First-principles data

r2SCAN predicts that a Ga atom (neighbours O at 1.91, 1.93, 1.96 and 2.17 Å; H at 1.67 Å; nearest metal Ga at 3.10 Å; 1.67 Å from the defect) at an O vacancy holding one H (charge +1; as H on metal; the missing O was bonded to 1 In, 1 Ga and 1 Zn; nearest metals Ga at 2.0 Å, In at 2.3 Å, Zn at 2.5 Å, Ga at 2.8 Å and Ga at 3.2 Å) in InGaZnO4 in the amorphous state (remark: such values missed their lab check; a learned potential made the glass) has a gallium-71 quadrupolar coupling C_Q of -21.3 MHz and a quadrupolar asymmetry of 0.23.